Simulation summary

Formula  Symmetry  Case  Method  O–Si distance for the 2 nearest Si atoms among the neighbors of O and of its initial site [Å]  Spring constant for stretching between oxygen and each of the 2 closest silicon atoms adjacent to it or to its initial position [eV/Å²]  d(O–Si) for the 3rd–4th closest Si atoms among the neighbours of O and of its original site [Å]  Longitudinal spring constant between oxygen and its 3rd through 4th nearest silicon atoms among the neighbors of its relaxed and initial positions [eV/Å²]
zinc-blende Ge0.5Si0.5  F-43m  O_{Ge} defect, ordered supercell, q = -1, 1 unpaired electron, off-site O (interstitial–vacancy-like)  r2SCAN  1.67  17.8  3.10  0.7